Formula & System & Theory & Remark & Energy of the final state relative to the neutral dangling bond alone, H2 in the gas and a hole at the valence edge of InP [eV] \\
\hline
threefold-coordinated In atom (two P neighbors, one O neighbor, one dangling bond) near the Al2O3/In-terminated InP(001) interface & 0.4 Å into the InP from interface 2, the lower cation-terminated (001) face of InP against Al2O3, total charge +1, reaction: In-H + H in a bond of the channel → bare In + H2 & HISS & one path at one site in one model; the atom ends bonded to another, not bare; the bonds that change differ from those named; not checked against measurements & -1.81 \\